Calculated properties

Within HSE06 on r2SCAN+rVV10 geometries, polar orthorhombic ZrO2 (S.G. 29, Pca21), 3.12% O site vacancies, uncompensated (free of stress, Zr32O62 per cell, easiest unconstrained route found for 180° polarization switching in 32 formula units) is found to have a calculated Eg (at the transition state) of 1.99 eV. Within r²SCAN, an O atom (bonded to 2 In and 1 Ga; 2.75 Å from the defect) at an O vacancy holding one H (charge -1; as H on metal; the missing O was bonded to 2 In and 1 Ga; nearest metals In at 1.4 Å, In at 1.8 Å, Ga at 2.3 Å, Zn at 3.4 Å and Zn at 3.4 Å) in amorphous 1:3:2 indium-gallium-zinc oxide (remark: not checked against measurements; a learned potential made the glass; metals trap two of the electrons, and in HSE06 such forms are almost never as stable as charge +1; without the cell's charged background, about 0.2 eV higher per unit of positive charge; with the core hole its sign may differ) is found to have an initial-state O 1s binding energy relative to the average for oxygen in the defect-free film of -0.38 eV and an O 1s binding energy shift without final-state effects, relative to the same atom in the absence of the defect of 0.20 eV. h-BN-like AlN with 16.7% Y substitution on the cation sublattice, layers constrained to be planar (in-plane cell vectors of the wurtzite phase's (0001) plane scaled by +2% biaxial strain, one special quasi-random Al40Y8N48 cell) was studied in HSE06 on r2SCAN+rVV10 geometries (remark: this method missed its lab check), where its calculated Eg (counting any defect levels) equals 3.17 eV. An In atom (bonded to 5 O; 3.30 Å from the defect) at an O vacancy holding one H (charge +1; as H on metal; the missing O was bonded to 1 Ga and 2 Zn; nearest metals Zn at 1.9 Å, Zn at 2.1 Å, Ga at 2.1 Å, Zn at 2.8 Å and In at 3.3 Å) in amorphous InGaZnO4 (a-InGaZnO4) was studied in r²SCAN (remark: not checked against measurements; a learned potential made the glass; includes a lasting rearrangement of the glass; without the cell's charged background, about 0.2 eV higher per unit of positive charge; with the core hole its sign may differ), where its initial-state In 1s binding energy relative to the average for indium in the defect-free film equals 0.09 eV and its In 1s binding energy shift without final-state effects, relative to the same atom in the absence of the defect equals 0.17 eV. The reaction [C2H5O]* + Mo(PhEt)2 → [C2H5O]Mo(PhEt)* + PhEt (Mo(PhEt)2 = bis(ethylbenzene)molybdenum) at a full inhibitor layer of ethanol (bound by EtOH + OH* → C2H5O* + H2O; 5.4 per nm²), less one molecule per cell, on amorphous Al2O3 surface with an OH density of 7.2 nm⁻² (A = 1.11 nm², P = 10 Pa) was studied in transition-state theory on rev-vdW-DF2//r2SCAN+rVV10 (remark: not checked against measurements; crowded by its periodic images; from a constrained structure, not a true saddle; one patch of a glass that a learned potential made; the separated products may be too high; the slab has a lower form; the top may be a constrained point on the way into the layer; with estimated vibrations), where its log₁₀ of the net reaction rate per surface site (s⁻¹) at 150 °C, side reactions ignored equals -30.8, its log₁₀ of the net reaction rate per surface site (s⁻¹) at 250 °C, side reactions ignored equals -25.4 and its log₁₀ of the net reaction rate per surface site (s⁻¹) at 350 °C, side reactions ignored equals -21.7. One Ar atom in non-crystalline SiO2 (at the transition state in the bottleneck of one simulation cell, within a ring of 7 Si and 7 O, centered 2.08 Å from the nearest atom of the unperturbed glass, shortest contact Ar···O 2.70 Å) was studied in r2SCAN+rVV10 (remark: a learned potential made the glass), where its Bader atomic charge Q(Ar) equals -0.01 e, its maximum displacement magnitude among the glass matrix atoms equals 0.69 Å and its strain energy E_strain of the host glass equals 0.49 eV. Within scalar-relativistic PBE0, a pair of neutral Cr and Mo atoms in vacuum (lowest-energy state found, zero impact parameter, as a function of c.m. collision energy) (remark: not checked against measurements) is found to have a r_min at 1000 eV of 0.589 Å and a r_min at 3000 eV of 0.4076 Å. an O vacancy with added F near the interface of amorphous SiO2 on amorphous InGaZnO4 (0.3 Å into the amorphous SiO2 from interface 1) was studied in HSE (remark: one site in one model; not checked against measurements), where its F binding energy at fixed charge state q = +1 (free-atom reference, positive = bound) equals 6.52 eV. Within RPBE//rev-vdW-DF2, the reaction Ni(EtCp)* → Ni* + (EtCp)* on Si-terminated NiSi2(111) (remark: this method puts whole depositions too far uphill) is found to have a ΔE of reaction with adsorbates at infinite separation of 0.17 eV. (211) cleavage of CaF2 (Fm-3m, no. 225) (fluorite structure, cleaved between atomic layers 1.11 Å apart, both surfaces terminated by Ca and F) was studied in r²SCAN (remark: on a k-mesh that may miss the band edges), where its calculated energy gap Eg with the separation across the cleavage plane rigidly increased by 1.4 Å equals 5.78 eV, its calculated energy gap Eg with the separation across the cleavage plane rigidly increased by 1.9 Å equals 5.08 eV, its calculated energy gap Eg with the separation across the cleavage plane rigidly increased by 2.6 Å equals 4.42 eV and its calculated energy gap Eg with the separation across the cleavage plane rigidly increased by 3.6 Å equals 3.97 eV. Within HSE06 ΔSCF, a Si atom (bonded to 3 C at 2.00 to 2.02 Å; 0.0 Å from the defect's centre; 0.4 Å into the 4H-SiC from the interface at the Si face (0001) of 4H-SiC) at a Si dangling bond (backed by three C) (charge -1; 0.4 Å into the 4H-SiC from the interface at the Si face (0001) of 4H-SiC) in a stack of SiO2 on 4H-SiC(0001) and (000-1) (model 3) (remark: atoms' shifts narrowly missed their lab check; one small model of the interface; the frozen core made Si's shifts 12% too large in test molecules) is found to have a Si 2p chemical shift relative to the same atom in the absence of the defect of -2.12 eV. Within transition-state theory on r2SCAN+rVV10, the reaction HfCpCl3 → Hf(C5H5)Cl2* + Cl* (HfCpCl3 = trichloro(cyclopentadienyl)hafnium) on amorphous MoO3 with 4.1 OH per nm² (a model of molybdenum's native oxide) (1.46 nm² cell, gas at 10 Pa) (remark: this method missed its lab check on sticking probabilities; from a constrained structure, not a true saddle; one patch of a glass that a learned potential made; the product can fall back, so it assumes a further step that takes 1 s; with estimated vibrations) is found to have a log₁₀ of the net reaction rate per surface site (s⁻¹) at 150 °C, side reactions ignored of -3.2, a log₁₀ of the net reaction rate per surface site (s⁻¹) at 250 °C, side reactions ignored of -5.4, a log₁₀ of the net reaction rate per surface site (s⁻¹) at 350 °C, side reactions ignored of -7.0 and a log₁₀ of the net reaction rate per surface site (s⁻¹) at 450 °C, side reactions ignored of -8.1.